| Compound | Symmetry | Theory | Electron band mass [m_0] |
|---|---|---|---|
| monoclinic SnSb4Se7 | P21/m | r²SCAN+rVV10 | 0.30 |
| orthorhombic Zn4CdTe4S | Imm2 | r²SCAN+rVV10 | 0.13 |
| triclinic C9H14N2O2 | P-1 | r²SCAN+rVV10 | 15.00 |
| monoclinic Ni2Tl2TeO6 | C2/m | r²SCAN+U | 0.64 |
| monoclinic C7H17Br2MnNO4 | P21 | r²SCAN+rVV10 | 18.00 |
| orthorhombic bismuth dioxide | Pmc21 | r2SCAN | 1.30 |
| monoclinic VS2Cl2 | C2/m | r²SCAN+rVV10 | 4.60 |
| trigonal rubidium hexafluoroplatinate(IV) | P-3m1 | r2SCAN | 5.70 |
| triclinic W2CoLi2O8 | P-1 | r²SCAN+U | 6.80 |
| CaCl2 | Pbcn | r²SCAN+rVV10 | 1.00 |
| monoclinic CdCeK2S4 | P2/m | r²SCAN+rVV10 | 37.00 |
| triclinic RbPTeO5 | P-1 | r2SCAN | 1.90 |
| rhombohedral SnIn2MnO6 | R-3 | r²SCAN+U | 0.28 |
| rhombohedral CdMgTeSe | R3m | r²SCAN+rVV10 | 0.17 |
| triclinic C18H18SiSn | P-1 | r²SCAN+rVV10 | 3.00 |
| trigonal TmHoCs2O4 | P-3m1 | r2SCAN | 0.47 |
| rhombohedral PuTh3Ca4N8 | R-3m | r2SCAN | 10.00 |
| orthorhombic BaP4Te2 | Pnma | r²SCAN+rVV10 | 0.59 |
| trigonal V5Tl3O14 | P31m | r2SCAN | 2.20 |
| Na3LaNd2Se6 | C2/m | r²SCAN+rVV10 | 0.53 |
| triclinic KAuS2O8 | P-1 | r2SCAN | 14.00 |
| monoclinic CH4LiO3P | P21/c | r²SCAN+rVV10 | 0.63 |
| monoclinic ULa2LiS6 | P21/c | r2SCAN | 8.10 |
| monoclinic C8H8Cl2CoN2S2 | C2/c | r²SCAN+rVV10 | 3.50 |
| triclinic C15H12BrFN2O4 | P1 | r²SCAN+rVV10 | 8.50 |
| NpPuBr5 | P21/m | r²SCAN+rVV10 | 6.70 |
| PaCl4 | I41/a | r²SCAN+rVV10 | 13.00 |
| rhombohedral Pu3PaK3Se8 | R-3m | r²SCAN+rVV10 | 43.00 |
| triclinic C10H20N2O3 | P1 | r²SCAN+rVV10 | 6.80 |
| monoclinic OsHgLa2O8 | C2/m | r2SCAN | 1.40 |
| orthorhombic MnSrBaTe3 | Pnma | r²SCAN+rVV10 | 0.67 |
| tetragonal Ni2AgF6 | P42/mnm | r²SCAN+U | 2.10 |